Simulation summary

r²SCAN + SOC gives electrons in luzonite-type In0.25Ga0.75P in #215 a highest power factor normalised by the relaxation time at room temperature of 20 ×10¹⁰ W/(m K² s), a highest power factor normalised by the relaxation time at 600 K of 69 ×10¹⁰ W/(m K² s) and a highest power factor normalised by the relaxation time at 900 K of 130 ×10¹⁰ W/(m K² s).
HSE06 + SOC gives electrons in ordered CaHf0.5Ti0.5O3 in #14 a highest power factor normalised by the relaxation time at room temperature of 25 ×10¹⁰ W/(m K² s), a highest power factor normalised by the relaxation time at 600 K of 56 ×10¹⁰ W/(m K² s) and a highest power factor normalised by the relaxation time at 900 K of 78 ×10¹⁰ W/(m K² s).
r²SCAN + SOC predicts that holes in Li4Pt3Si in R32 (remark: The undoped crystal's own electrons and holes change the coefficient by 10 μV/K or more up to 10²¹ per cm³ at 300 K, up to 10²¹ at 600 K and up to 10²¹ at 900 K, and the second set's often at heavier doping and lower temperature too. Those values hang on the overlap, and on giving electrons and holes the same relaxation time. HSE06 gives these bands no gap) has a highest power factor normalised by the relaxation time at room temperature of 0.12 ×10¹⁰ W/(m K² s), a highest power factor normalised by the relaxation time at 600 K of 0.32 ×10¹⁰ W/(m K² s) and a highest power factor normalised by the relaxation time at 900 K of 0.16 ×10¹⁰ W/(m K² s).
r²SCAN + SOC gives holes in OsGe2 in #12 (remark: The undoped crystal's own electrons and holes change the coefficient by 10 μV/K or more up to 10²⁰ per cm³ at 300 K, up to 10²⁰ at 600 K and up to 10²¹ at 900 K, and the second set's often at heavier doping and lower temperature too. Those values hang on the overlap, and on giving electrons and holes the same relaxation time. HSE06 gives these bands a gap of 0.22 eV) a largest ratio of power factor to scattering time at 600 K with a thermopower of at least 100 μV/K in magnitude of 33 ×10¹⁰ W/(m K² s) and a largest ratio of power factor to scattering time at 900 K with a thermopower of at least 100 μV/K in magnitude of 45 ×10¹⁰ W/(m K² s).